According to r2SCAN, V_O with added Cl near the a-HfO₂/a-In₃GaZn₂O₈ interface (0.1 Å into the amorphous HfO2 from interface 1) (remark: one site in one model; a lower structure may be missing; not checked against measurements) has a passivation reaction energy (negative if exothermic) exchanging atoms with Cl2 molecules (Fermi level at mid-gap of amorphous In3GaZn2O8) of -0.19 eV and a passivation reaction energy (negative if exothermic) from HCl, releasing 1/2 H2 (Fermi level at mid-gap of amorphous In3GaZn2O8) of 0.78 eV.
At the HSE06 level, V_O with added Cl near the a-SiO₂/a-InGaZnO₄ interface (0.7 Å into the amorphous InGaZnO4 from interface 2) (remark: one site in one model; a lower structure may be missing; not checked against measurements) shows a passivation reaction energy (negative if exothermic) exchanging atoms with Cl2 molecules (Fermi level at mid-gap of amorphous InGaZnO4) of 0.33 eV and a passivation reaction energy (negative if exothermic) from HCl, releasing 1/2 H2 (Fermi level at mid-gap of amorphous InGaZnO4) of 1.31 eV.
According to HISS, a Si dangling bond (backed by three N) with added Cl near the interface of SiO2 on Si3N4 (6.8 Å into the amorphous Si3N4 from interface 1) (remark: one site in one model; the site was built around H, so may be tight; a lower structure may be missing; not checked against measurements) has a passivation reaction energy (negative if exothermic) exchanging atoms with Cl2 molecules (Fermi level at mid-gap of amorphous Si3N4) of -0.93 eV and a passivation reaction energy (negative if exothermic) from HCl, releasing 1/2 H2 (Fermi level at mid-gap of amorphous Si3N4) of 0.09 eV.
According to r2SCAN, a Si dangling bond (backed by three C) with added Cl near the interface of SiO2 on the polar faces of 4H-SiC (0.8 Å into the 4H-SiC from interface 1, the Si face, (0001), of 4H-SiC against SiO2) (remark: one site in one model; the site was built around H, so may be tight; a lower structure may be missing; not checked against measurements) has a passivation reaction energy (negative if exothermic) exchanging atoms with Cl2 molecules (Fermi level at mid-gap of 4H-SiC) of -1.71 eV and a passivation reaction energy (negative if exothermic) from HCl, releasing 1/2 H2 (Fermi level at mid-gap of 4H-SiC) of -0.74 eV.